* gas-phase dissociative electron attachment e⁻ + AsH(OiPr)2 → AsH(OiPr) + OiPr⁻: PBE0-D3(BJ)//ωB97X-D3(BJ) (remark: not checked against measurements) thermochemical threshold energy at 0 K 1.37 eV